- SiSbAsO7 (P6_3, No. 173): r2SCAN (remark: doubtful: the cell and its end members may not have kept one structure) energy of mixing ΔE_mix (reference states: SiSb2O7 and SiAs2O7, both in space group P63/m) 16.99 meV per atom